Calculated properties

A surface Al atom (bonded to 5 O, and to N of the adsorbate; 1.6 Å below the adsorbate-free surface's top heavy atom) beside intact adsorbed pyridine on hydroxyl-covered α-Al2O3(1-102) bearing 4.1 bridging and 4.1 terminal OH per nm² (adsorbed at a surface density of 0.82 × 10¹⁴ per cm²) was studied in r2SCAN ΔSCF on r2SCAN+rVV10 geometries, where its Al 2p3/2 binding energy shift relative to the substrate peak equals 0.11 eV, its initial-state contribution to the substrate-referenced aluminum 2p3/2 binding-energy shift equals 0.07 eV and its Al 2p3/2 XPS shift due to final-state effects, measured from the substrate's own peak equals 0.04 eV.